Computed values

Calculations on trimolybdenum silicide on top of SiGe(110) with r2SCAN meta-GGA yield an interfacial energy per unit area (γ_int) of 1.38 J m⁻². Experimentally, CuInTe2 (I-42d) has a Young's modulus of 64 GPa (chalcopyrite, ultrasound). With r2SCAN meta-GGA, we obtain for CuInTe₂ (copper indium telluride) [I4̄2d, #122] a modulus of rigidity of 22 GPa and a Young's modulus of 57 GPa. With r2SCAN+rVV10 with HSE06 band edges, we obtain for the 2D heterostructure magnesium hydroxide/tungsten diselenide a conduction band offset of the top layer with respect to the bottom layer of 2.57 eV. With r2SCAN+rVV10, we obtain for the hexagonal rhenium(101̄1)/orthorhombic InGaN₂(010) [wurtzite (10-10)] interface (remark: this method failed a lab check: work of separation) a work of separation of 3.13 J m⁻².